Simulation summary

Si–Al–O–N glass (28.1 at.% Si, 9.4 at.% Al, 46.9 at.% O and 15.6 at.% N) by r2SCAN (remark: a learned potential made the glass) => theoretical bandgap with tail states 3.761 eV
Si–Sr–O–N glass (30.1 at.% Si, 7.5 at.% Sr, 51.8 at.% O and 10.6 at.% N) by r2SCAN (remark: a learned potential made the glass) => theoretical bandgap with tail states 3.531 eV
amorphous Si59Sr28Al13 oxynitride with 21% N by HSE06 (remark: a learned potential made the glass) => theoretical bandgap with tail states 4.419 eV
Si–Al–O glass (27 at.% Si, 7.6 at.% Al and 65.4 at.% O) by HSE06 (remark: a learned potential made the glass) => theoretical bandgap with tail states 6.301 eV
Si–Al–Sc–O–N glass (18.2 at.% Si, 15.4 at.% Al, 6.9 at.% Sc, 38.7 at.% O and 20.8 at.% N) by HSE06 (remark: a learned potential made the glass) => theoretical bandgap with tail states 4.310 eV
Si–Y–Mg–O glass (17.7 at.% Si, 14.3 at.% Y, 5.6 at.% Mg and 62.4 at.% O) by HSE06 (remark: a learned potential made the glass) => theoretical bandgap with tail states 5.536 eV
Al–Si–Mg–Ti–O glass (19 at.% Al, 11.2 at.% Si, 6.6 at.% Mg, 1.9 at.% Ti and 61.3 at.% O) by HSE06 (remark: a learned potential made the glass) => theoretical bandgap with tail states 4.798 eV
amorphous Al37Mg30Ta21Si12 oxide by HSE06 (remark: a learned potential made the glass) => theoretical bandgap with tail states 5.205 eV
amorphous Al57Si26Y17 oxide by r2SCAN (remark: a learned potential made the glass) => theoretical bandgap with tail states 4.366 eV
Si–La–Sc–O–N glass (15.8 at.% Si, 14.6 at.% La, 10.1 at.% Sc, 41.7 at.% O and 17.9 at.% N) by HSE06 (remark: a learned potential made the glass) => theoretical bandgap with tail states 4.029 eV
Si–Ta–Mg–O–N glass (23.6 at.% Si, 7.6 at.% Ta, 6.9 at.% Mg, 39.6 at.% O and 22.3 at.% N) by HSE06 (remark: a learned potential made the glass) => theoretical bandgap with tail states 3.444 eV
amorphous Al52Sc27Mg21 oxide by HSE06 (remark: a learned potential made the glass) => theoretical bandgap with tail states 5.189 eV
Si–Ti–Sc–O–N glass (29.2 at.% Si, 3.5 at.% Ti, 2.1 at.% Sc, 58.7 at.% O and 6.5 at.% N) by HSE06 (remark: a learned potential made the glass) => theoretical bandgap with tail states 3.740 eV
Si–Sc–La–O–N glass (27.3 at.% Si, 7.5 at.% Sc, 2.6 at.% La, 48.2 at.% O and 14.4 at.% N) by HSE06 (remark: a learned potential made the glass) => theoretical bandgap with tail states 4.761 eV
Si–Sc–O–N glass (32.8 at.% Si, 1.7 at.% Sc, 60.3 at.% O and 5.2 at.% N) by HSE06 (remark: a learned potential made the glass) => theoretical bandgap with tail states 4.436 eV
Mg–Si–Al–Ti–O glass (14.2 at.% Mg, 12.6 at.% Si, 8.7 at.% Al, 4 at.% Ti and 60.5 at.% O) by HSE06 (remark: a learned potential made the glass) => theoretical bandgap with tail states 4.813 eV